compound	space group	system	functional	remark	surface energy σ [J m-2]
BiMo2O7(O3)	P21/m	(10-1) surface	r2SCAN+rVV10	-	0.26
CsAgSn$_2$	Fd$\bar{3}$m, #227	(100) surface plane	DFT (r2SCAN)	-	0.29
BeSc$_2$SiN$_4$	P2$_1$, #4	(100) surface plane	DFT (r2SCAN)	-	1.56
HfZn$_3$	Imma, #74	(031) surface plane	DFT (r2SCAN)	perhaps lowered by a distortion	1.68
V$_6$Fe$_{12}$Ga$_5$Ge	Cmmm, #65	(021) surface plane	DFT (r2SCAN)	-	2.26
Zr$_3$Ti$_3$Cr$_6$Ge$_5$Si	P$\bar{6}$2m, #189	(10$\bar{1}$3) surface plane	DFT (r2SCAN)	-	2.14
AgZn$_2$GaS$_4$	Pmn2$_1$, #31	(110) surface plane	r2SCAN+rVV10	-	0.51
NiFe2O4	Imma	(120) surface	r2SCAN+U	-	1.29
OsSe2	Pa-3	(210) surface	r2SCAN+rVV10	-	1.80
HgSn$_2$SbAs	Imma, #74	(001) surface plane	r2SCAN+rVV10	-	0.29
Cs$_3$Ag$_3$Bi$_2$	R$\bar{3}$m, #166	(0001) surface plane	DFT (r2SCAN)	may be polar	0.28
ZrRuSb	F-43m	(331) surface	DFT (r2SCAN)	-	1.49
B$_3$AsP$_2$	Imm2, #44	(112) surface plane	r2SCAN+rVV10	may be polar	2.33
Fe$_4$Rh$_3$Ir$_9$	Pm$\bar{3}$m, #221	(100) surface plane	DFT (r2SCAN)	-	2.77
InSn$_2$Sb	I$\bar{4}$2d, #122	(101) surface plane	r2SCAN+rVV10	perhaps lowered by a distortion	0.61
InSn$_2$As	Pmmn, #59	(111) surface plane	r2SCAN+rVV10	-	0.70
CuAl2PN4	Pmn21	(010) surface	DFT (r2SCAN)	-	2.09
MoMn$_2$C	Cmcm, #63	(010) surface plane, no spin	DFT-PBEsol	-	2.87
Heusler Co2FeGe	Fm-3m	(111) surface	DFT (r2SCAN)	-	2.36
phosphonium bromide	P4/nmm, #129	(102) surface plane	r2SCAN+rVV10	-	0.44
Heusler ScPd$_2$Ga	-	(111) surface plane	DFT (r2SCAN)	-	1.51
WC-type VN	P-6m2	(11-22) surface	DFT (r2SCAN)	-	3.36
LiNi$_2$Fe$_3$O$_4$(BO$_3$)$_2$	Pbam, #55	(101) surface plane	r2SCAN+U	may be polar	1.16
niobium monoarsenide	I4$_1$md, #109	(112) surface plane	DFT (r2SCAN)	-	1.92
FrPtTlSb2	Cmcm	(010) surface	DFT (r2SCAN)	-	0.14
Li2Al3AsS4	I-4m2	(001) surface	DFT (r2SCAN)	-	0.55
Sr$_2$Bi$_2$NiMnGe$_2$O$_{12}$	Cc, #9	(001) surface plane	DFT (r2SCAN)	may be polar	0.94
kalininite (zinc thiochromite)	-	(310) surface plane	DFT (r2SCAN)	may be polar	0.97
As$_2$Se$_2$S	C2/m, #12	(201) surface plane	r2SCAN+rVV10	-	0.20
HgZn$_2$In$_4$Se$_9$	C2, #5	(10$\bar{1}$) surface plane	r2SCAN+rVV10	-	0.55
calcium dicarbide	P$\bar{1}$, #2	(11$\bar{1}$) surface plane	DFT (r2SCAN)	-	0.71
K2MgH4	I4/mmm	(001) surface	DFT (r2SCAN)	-	0.14